DFT results

bare Co(0001), ordered monolayer of the phosphonic acid C8H19O3P (R-PO(OH)2 → RPO3H* + ½ H2, R = octyl), 3.81 molecules per nm², 1 per cell / BEEF-vdW on rev-vdW-DF2 geometries (remark: not checked against measurements; uncertain by about 0.2 μB) / coating-induced spin moment change of the ferromagnetic slab: 0.1 μB per molecule